{"compound": "InW", "space_group": "Pm-3m", "method": "LDA (VWN)", "remark": "doubtful: it includes the strain energy of another functional's geometry", "alloy formation energy referenced to the Im-3m phases of tungsten and indium [meV/atom]": 864.4}